Task: estimate the HSE06 on r2SCAN geometries result for an O atom (bonded to 3 Zn; 3.00 Å from the defect) at an O vacancy holding one H (charge -1; as H on metal; the missing O was bonded to 1 In and 2 Zn; nearest metals In at 1.7 Å, Zn at 1.8 Å, Zn at 1.9 Å, Zn at 2.5 Å and Zn at 3.2 Å) in amorphous InGaZnO4 with a low mass density of 5.24 g cm⁻³ (remark: such values missed their lab check; a learned potential made the glass; metals trap two of the electrons, and in HSE06 such forms are almost never as stable as charge +1).
Answer: oxygen-17 quadrupolar coupling C_Q 4.04 MHz